amorphous SiO2 with 4.1 OH per nm², carrying the product of Ru(chd)(CO)3 → Ru(chd)(CO)2* + CO, reaction Ru(chd)(CO)2* + H2 → RuH(CO)2(chd·H)*, cell footprint 1.45 nm², gas pressure set to 10 Pa by transition-state theory on optB88-vdW//r²SCAN+rVV10 (remark: not checked against measurements; one patch of a glass that a learned potential made; the precursor's own reaction is doubtful; the product can fall back, so it assumes a further step that takes 1 s; the slab has a lower form; with estimated vibrations) -> log10 of the site-normalised net rate (s⁻¹) at 150 °C, parallel reactions not considered -14.3, log10 of the site-normalised net rate (s⁻¹) at 250 °C, parallel reactions not considered -11.6, log10 of the site-normalised net rate (s⁻¹) at 350 °C, parallel reactions not considered -11.5, log10 of the site-normalised net rate (s⁻¹) at 450 °C, parallel reactions not considered -11.6